Crystal	Symmetry	Functional	Remark	Result
RhTe2	Pa-3, #205	r2SCAN+rVV10	-	modulus of rigidity (G) 58 GPa; Young modulus 147 GPa
Zr6GeSb(111) slab	P-4, #81	r2SCAN	-	E_surf 1.7 J/m²
CrZr30TiO15N33	P1	r2SCAN	the magnetic order is undecided	magnetic moment 0.0 μB per atom
HfCs3IBr6	P4/mbm, #127	r2SCAN+rVV10	-	density 4.55 g/cc; E_compound − E_competing phases 34 meV atom⁻¹; crystal binding energy relative to isolated atoms 3.63 eV atom⁻¹
Hf4Al2CsN3(0001) slab	P-3, #147	r2SCAN+rVV10	-	E_surf 0.1 J/m²
SnTaZr2YC3(10-11) slab	P63mc, #186	r2SCAN	-	E_surf 1.8 J/m²
Sr2O4H2	C2/m, #12	r2SCAN	-	heat of formation -2.0 eV atom⁻¹
AlPaBr4Cl3F	P1	r2SCAN	-	heat of formation -2.0 eV atom⁻¹
BiLuO4	I41/amd, #141	HSE06+D3	-	heat of formation -1.8 eV atom⁻¹
Zr16C8Te7I	P-6m2, #187	r2SCAN	-	K0 137 GPa
Sn4InNi3Sb	P-3m1, #164	r2SCAN	-	average volume per atom 20 Å^3/atom
Zn3Mn3B	Fd-3m, #227	r2SCAN	-	density 6.85 g/cc; E_compound − E_competing phases 88 meV atom⁻¹; crystal binding energy relative to isolated atoms 3.01 eV atom⁻¹; DOS at the Fermi level 0.38 per eV per atom
ScYSi	I4/mmm, #139	r2SCAN	-	modulus of rigidity (G) 56 GPa; Young modulus 135 GPa
beta-V2O5	-	r2SCAN+U+rVV10	-	magnetic moment 0.0 μB per atom
GaZnSrBaPO3	P4/nmm, #129	HSE06+D3	-	theoretical min. direct gap 1.80 eV; theoretical SOC-corrected band gap 1.77 eV; density 5.95 g/cc; E_compound − E_competing phases 117 meV atom⁻¹
VK2Te3O12	R-3m, #166	HSE06	-	theoretical bandgap energy 2.5 eV
Ta4Hg2GaC2	P63/mmc	r2SCAN	-	theoretical bandgap energy 0.0 eV
spinel-type MoLi2O4	-	r2SCAN+U	-	modulus of rigidity (G) 39 GPa; Young modulus 100 GPa
Zr6In2P3S6	R-3, #148	r2SCAN	-	magnetic moment 0.0 μB per atom
AlGa2Ta(110) slab	I-4m2, #119	r2SCAN	-	E_surf 1.6 J/m²
ZnHf	R-3m, #166	r2SCAN	-	heat of formation -0.2 eV atom⁻¹
SnTi9KSb10	P6/mmm, #191	r2SCAN+rVV10	-	magnetic moment 0.0 μB per atom
Cs3BiO4	Pnma	HSE06	-	theoretical min. direct gap 3.61 eV; theoretical SOC-corrected band gap 3.62 eV
Ag3Ru2SbS6O24	C2, #5	r2SCAN+U	-	maximum local magnetic moment 0.67 μB; Js 0.00 T; lowest energy among non-FM spin configurations, referenced to FM -3 meV per magnetic atom